Computed values

| formula | case | functional | remark | result |
|---|---|---|---|---|
| ferroelectric orthorhombic HfO2 | (Sr_Hf–Sr_Hf) defect complex, most stable configuration of each charge state | HSE06 | not checked against measurements | lowest principal elastic dipole moment at charge -2 and EF = Ev (positive sign: defect expands the lattice) 29.1 eV; intermediate principal value of the elastic dipole tensor (positive = expansive) for charge state -2, Fermi level at the VBM 42.9 eV; largest principal value of the elastic dipole tensor in charge state -2 with the Fermi level at the VBM (positive for lattice expansion) 52.6 eV |
| rearranged form of amorphous SiO2 with OH, then modified (added HCl: 1.4 per nm²) | recoil ejection of SiCl(OH) from the surface, kick along the outward normal to the group SiCl(OH) as a whole, which has 2 Si-O bonds to the surface and whose Si lies 2.65 Å below the highest atom, 1.45 nm² cell at 0 K | r2SCAN | not checked against measurements; a learned potential made the glass | frozen-fragment dissociation energy for loss of neutral SiCl(OH) 11.14 eV |